First-principles data

Task: estimate the scalar-relativistic PBE0 result for the xenon–barium neutral-atom pair in isolation (lowest state found, referenced to the free atoms) (remark: not checked against measurements).
Answer: interaction energy (2.4 Å apart) 4.311 eV, interaction energy (2.6 Å apart) 2.319 eV, interaction energy (2.8 Å apart) 1.267 eV, interaction energy (3 Å apart) 0.720 eV, interaction energy (3.25 Å apart) 0.387 eV and interaction energy (3.5 Å apart) 0.228 eV

Q: What does scalar-relativistic CCSD(T) give for the aluminum–rhenium neutral-atom pair in isolation (lowest state found, referenced to the free atoms) (remark: not checked against measurements; lacks spin-orbit coupling, which matters here)?
A: The interaction energy (0.9 Å apart) is 182.2 eV, the interaction energy (1 Å apart) is 115.8 eV, the interaction energy (1.1 Å apart) is 74.53 eV, the interaction energy (1.2 Å apart) is 48.61 eV, the interaction energy (1.3 Å apart) is 32.09 eV and the interaction energy (1.4 Å apart) is 21.08 eV.

Task: estimate the scalar-relativistic CCSD(T) result for the gallium–selenium neutral-atom pair in isolation (lowest state found, referenced to the free atoms) (remark: not checked against measurements).
Answer: interaction energy (1.8 Å apart) -1.015 eV and interaction energy (2 Å apart) -2.796 eV

Q: What does scalar-relativistic PBE0 give for the boron–silver neutral-atom pair in isolation (lowest state found, referenced to the free atoms) (remark: not checked against measurements)?
A: The interaction energy (0.9 Å apart) is 57.46 eV, the interaction energy (1 Å apart) is 34.27 eV, the interaction energy (1.1 Å apart) is 20.63 eV, the interaction energy (1.2 Å apart) is 12.31 eV, the interaction energy (1.3 Å apart) is 7.063 eV and the interaction energy (1.4 Å apart) is 3.686 eV.

Q: What does scalar-relativistic CCSD(T) give for the lithium–chlorine neutral-atom pair in isolation (lowest state found, referenced to the free atoms) (remark: not checked against measurements)?
A: The interaction energy (0.125 Å apart) is 2810.1 eV, the interaction energy (0.15 Å apart) is 2085.0 eV, the interaction energy (0.2 Å apart) is 1279.3 eV, the interaction energy (0.25 Å apart) is 857.4 eV, the interaction energy (0.3 Å apart) is 598.4 eV and the interaction energy (0.35 Å apart) is 425.4 eV.

Q: What does scalar-relativistic r²SCAN give for the sodium–vanadium neutral-atom pair in isolation (lowest state found, referenced to the free atoms) (remark: not checked against measurements)?
A: The interaction energy (0.45 Å apart) is 765.4 eV, the interaction energy (0.5 Å apart) is 553.5 eV and the interaction energy (0.6 Å apart) is 310.5 eV.

Task: estimate the scalar-relativistic Hartree-Fock result for the carbon–lanthanum neutral-atom pair in isolation (lowest state found, referenced to the free atoms) (remark: not checked against measurements).
Answer: interaction energy (1.6 Å apart) 0.785 eV

Task: estimate the scalar-relativistic LDA result for an isolated pair of neutral P and Sn atoms (lowest electronic state found, relative to the separate atoms) (remark: not checked against measurements).
Answer: interaction energy (2 Å apart) -3.130 eV and interaction energy (2.2 Å apart) -3.769 eV

Task: estimate the scalar-relativistic ωB97M-V result for the selenium–yttrium neutral-atom pair in isolation (lowest state found, referenced to the free atoms) (remark: not checked against measurements).
Answer: interaction energy (2.2 Å apart) -3.982 eV

Q: What does scalar-relativistic r²SCAN give for the germanium–thallium neutral-atom pair in isolation (lowest state found, referenced to the free atoms) (remark: not checked against measurements; lacks spin-orbit coupling, which matters here)?
A: The interaction energy (1.8 Å apart) is 4.760 eV, the interaction energy (2 Å apart) is 0.934 eV, the interaction energy (2.2 Å apart) is -1.109 eV and the interaction energy (2.4 Å apart) is -1.975 eV.

Q: What does scalar-relativistic Hartree-Fock give for an isolated pair of neutral Y and Hg atoms (lowest electronic state found, relative to the separate atoms) (remark: not checked against measurements)?
A: The interaction energy (0.35 Å apart) is 10556.2 eV, the interaction energy (0.4 Å apart) is 7277.0 eV, the interaction energy (0.45 Å apart) is 5103.1 eV, the interaction energy (0.5 Å apart) is 3628.8 eV, the interaction energy (0.6 Å apart) is 1978.2 eV and the interaction energy (0.7 Å apart) is 1161.0 eV.

Task: estimate the scalar-relativistic LDA result for the nitrogen–chlorine neutral-atom pair in isolation (lowest state found, referenced to the free atoms) (remark: not checked against measurements).
Answer: interaction energy (0.8 Å apart) 66.15 eV, interaction energy (0.9 Å apart) 34.63 eV, interaction energy (1 Å apart) 16.59 eV, interaction energy (1.1 Å apart) 6.455 eV, interaction energy (1.2 Å apart) 0.886 eV and interaction energy (1.3 Å apart) -2.067 eV

Task: estimate the scalar-relativistic ωB97M-V result for the lithium–cesium neutral-atom pair in isolation (lowest state found, referenced to the free atoms) (remark: not checked against measurements).
Answer: interaction energy (0.1 Å apart) 10932.6 eV, interaction energy (0.125 Å apart) 7569.0 eV, interaction energy (0.15 Å apart) 5541.8 eV, interaction energy (0.2 Å apart) 3283.2 eV, interaction energy (0.25 Å apart) 2079.3 eV and interaction energy (0.3 Å apart) 1381.9 eV

Q: What does scalar-relativistic MP2 give for the neon–zirconium neutral-atom pair in isolation (lowest state found, referenced to the free atoms) (remark: not checked against measurements)?
A: The interaction energy (0.7 Å apart) is 270.9 eV, the interaction energy (0.8 Å apart) is 162.2 eV, the interaction energy (1.1 Å apart) is 44.67 eV, the interaction energy (1.2 Å apart) is 29.77 eV, the interaction energy (1.3 Å apart) is 19.75 eV and the interaction energy (1.4 Å apart) is 13.08 eV.

Q: What does scalar-relativistic PBE0 give for an isolated pair of neutral Ca and I atoms (lowest electronic state found, relative to the separate atoms) (remark: not checked against measurements)?
A: The interaction energy (2 Å apart) is 2.819 eV, the interaction energy (2.2 Å apart) is -0.649 eV and the interaction energy (2.4 Å apart) is -2.360 eV.

Q: What does scalar-relativistic CCSD(T) give for the selenium–platinum neutral-atom pair in isolation (lowest state found, referenced to the free atoms) (remark: not checked against measurements)?
A: The interaction energy (0.5 Å apart) is 3141.3 eV, the interaction energy (0.6 Å apart) is 1644.4 eV, the interaction energy (0.7 Å apart) is 927.4 eV, the interaction energy (0.8 Å apart) is 554.9 eV, the interaction energy (0.9 Å apart) is 342.6 eV and the interaction energy (1 Å apart) is 213.2 eV.

Q: What does scalar-relativistic ωB97M-V give for the palladium–indium neutral-atom pair in isolation (lowest state found, referenced to the free atoms) (remark: not checked against measurements)?
A: The interaction energy (0.8 Å apart) is 621.7 eV, the interaction energy (0.9 Å apart) is 389.1 eV, the interaction energy (1 Å apart) is 251.0 eV, the interaction energy (1.1 Å apart) is 163.6 eV, the interaction energy (1.2 Å apart) is 107.6 eV and the interaction energy (1.3 Å apart) is 70.26 eV.

Q: What does scalar-relativistic r²SCAN give for the chromium–rhodium neutral-atom pair in isolation (lowest state found, referenced to the free atoms) (remark: not checked against measurements)?
A: The interaction energy (2 Å apart) is -1.617 eV.

Task: estimate the scalar-relativistic PBE0 result for the niobium–mercury neutral-atom pair in isolation (lowest state found, referenced to the free atoms) (remark: not checked against measurements).
Answer: interaction energy (2.4 Å apart) 0.357 eV, interaction energy (2.6 Å apart) -0.157 eV and interaction energy (2.8 Å apart) -0.329 eV

Q: What does scalar-relativistic PBE0 give for the isolated neutral H–H diatomic system (lowest state found, referenced to the free atoms) (remark: not checked against measurements)?
A: The interaction energy (0.05 Å apart) is 237.3 eV, the interaction energy (0.07 Å apart) is 155.6 eV, the interaction energy (0.1 Å apart) is 95.03 eV, the interaction energy (0.125 Å apart) is 67.32 eV, the interaction energy (0.15 Å apart) is 49.27 eV and the interaction energy (0.2 Å apart) is 27.68 eV.

Task: estimate the scalar-relativistic CCSD(T) result for an isolated pair of neutral Sr and Tc atoms (lowest electronic state found, relative to the separate atoms) (remark: not checked against measurements).
Answer: interaction energy (1 Å apart) 194.4 eV, interaction energy (1.1 Å apart) 122.4 eV, interaction energy (1.2 Å apart) 77.84 eV, interaction energy (1.3 Å apart) 49.77 eV, interaction energy (1.4 Å apart) 31.43 eV and interaction energy (1.5 Å apart) 19.61 eV

Q: What does scalar-relativistic ωB97M-V give for the beryllium–bismuth neutral-atom pair in isolation (lowest state found, referenced to the free atoms) (remark: not checked against measurements; lacks spin-orbit coupling, which matters here)?
A: The interaction energy (1.4 Å apart) is 11.52 eV, the interaction energy (1.5 Å apart) is 7.577 eV, the interaction energy (1.6 Å apart) is 4.726 eV, the interaction energy (1.8 Å apart) is 1.391 eV, the interaction energy (2 Å apart) is -0.026 eV and the interaction energy (2.2 Å apart) is -0.441 eV.

Task: estimate the scalar-relativistic Hartree-Fock result for an isolated pair of neutral Al and Sb atoms (lowest electronic state found, relative to the separate atoms) (remark: not checked against measurements).
Answer: interaction energy (0.6 Å apart) 742.3 eV, interaction energy (0.7 Å apart) 463.5 eV, interaction energy (0.8 Å apart) 285.4 eV, interaction energy (0.9 Å apart) 176.8 eV, interaction energy (1 Å apart) 112.6 eV and interaction energy (1.1 Å apart) 74.24 eV

Q: What does scalar-relativistic LDA give for the sodium–iron neutral-atom pair in isolation (lowest state found, referenced to the free atoms) (remark: not checked against measurements)?
A: The interaction energy (0.15 Å apart) is 9814.1 eV, the interaction energy (0.2 Å apart) is 5577.8 eV, the interaction energy (0.25 Å apart) is 3502.0 eV, the interaction energy (0.3 Å apart) is 2370.7 eV, the interaction energy (0.35 Å apart) is 1614.1 eV and the interaction energy (0.4 Å apart) is 1108.7 eV.